* RbBe2BO3F2 in R32: WC (remark: doubtful: it includes the strain energy of another functional's geometry) heat of formation -2.8 eV atom⁻¹
* MnFeNi2 in Pmmm, sheared by +3.6% between the [010] and [001] axes: PET-OMat-S (machine-learned potential) (remark: not the ground state; doubtful: it relaxed to a cell whose proportions differ from the given one's by over 8%) strain energy per atom 5.009 meV per atom, stress in shear 3.783 GPa
* CuPt-ordered GaP0.5As0.5, uniaxially strained by +2.4% along [0001], zero transverse strain: PBE theoretical lowest direct band-gap energy E_dir 0.480 eV [measured: GaP0.5As0.5 (alloy, F-43m): smallest direct gap = 2.04 eV (polycrystal, 1e+17 carriers per cm³, 300 K, electroreflectance)]
* Pb3ZrTi2O9 in Cmmm: LAK (remark: doubtful) directionally averaged hole effective mass (harmonic mean) 0.526 m_e
* ScGaO3 in R32, under 8 GPa: PBEsol+D3(BJ) conduction-band effective mass 0.50 m_e
* Eu2RuGe3 in P63/mmc: PBE+U lattice parameter a 8.664 Å, lattice constant c 8.583 Å
* NiSBr, freestanding sheet, +6% uniaxial strain along the shortest lattice vector: revPBE density of states N(E) averaged over approximately EF ± 0.2 eV 0.740 states/eV per atom, strain energy per atom 21.57 meV per atom, uniaxial stress as force per unit width (positive for tension) 3.954 N/m
* BaAl2ZrO6 in I-42m: MACE-MPA-0+D3(BJ) (machine-learned potential) heat of formation -3.1 eV atom⁻¹
* Zr3CN2 in P-3m1: PBEsol volume per atom 12 Å3/atom
* hafnium oxide (HfO2) in C2/m: GLLB-SC conduction-band effective mass 2.37 m_e
* NbTi3Si2Ge2 in Pm, +3% biaxial strain in the (001) plane: PBE electronic DOS g(EF) 0.660 states/eV per atom, strain energy per atom 12.71 meV per atom, direction-averaged in-plane stress σip (positive for tension) 4.078 GPa
* ordered PdGe0.25Si0.75 in Pm: LDA heat of formation -0.6 eV atom⁻¹
* ordered CuIn0.5Ga0.5Te2 in I-4: PBEsol volume per atom 28 Å3/atom
* ordered Sc2Hf0.5Zr0.5SiO7 in Cm: PBE heat of formation -3.3 eV atom⁻¹
* titanium orthosilicate (TiSiO4) in P2, uniaxially strained by -3.6% along [010]: PBEsol (remark: doubtful) conduction-band effective mass 1.81 m_e
* MgLa2WO6 in R-3, (11-20) biaxial strain, ε∥ = +3.6%, ε⊥ = 0: r²SCAN average nearest-neighbour interatomic distance 2.127 Å, shortest center-to-vertex distance in the Mg coordination polyhedron 2.111 Å, longest center-to-vertex distance in the Mg coordination polyhedron 2.165 Å